First-principles data

* tetragonal CaRhIrSn2 (#129), (100) surface, 8.8 Å slab: hybrid DFT (HSE06) electronic DOS in a window of about ±0.2 eV centered on the Fermi energy 0.284 states/eV per atom
* tetragonal Hf4NbZn5 (#123), (101) surface, 13.0 Å slab: BEEF-vdW electronic DOS in a window of about ±0.2 eV centered on the Fermi energy 0.783 states/eV per atom
* CeO (Fm-3m), (001) surface, 14.8 Å film: DFT (r2SCAN) electronic DOS in a window of about ±0.2 eV centered on the Fermi energy 1.423 states/eV per atom
* CoCu4 (R-3m): DFT-PBEsol electronic DOS in a window of about ±0.2 eV centered on the Fermi energy 0.573 states/eV per atom, spin polarization ratio near the Fermi energy -43.37 %, Hill-averaged shear modulus GH 68.53 GPa, Young's modulus (Voigt–Reuss–Hill average) 182.5 GPa, second-order elastic constant C11 303.2 GPa, second-order elastic constant C12 138.0 GPa